At the LAK on r2SCAN geometries level, an O atom (bonded to 1 In and 2 Ga; 3.64 Å from the defect) at interstitial H (charge -1; as H on metal; nearest metals In at 1.9 Å, Zn at 1.9 Å, In at 2.3 Å, Ga at 3.1 Å and In at 3.3 Å) in amorphous InGaZnO4 of low density (4.75 g/cm³) (remark: such values missed their lab check; a learned potential made the glass; usually not the lowest form at this charge; includes a lasting rearrangement of the glass) shows a quadrupole coupling C_Q of ¹⁷O of 3.90 MHz.